Computed values

Within GW (G0W0@r2SCAN), PbHg4Se5 (lead mercury selenide) (#44) is found to have a calculated E_gap of 1.04 eV.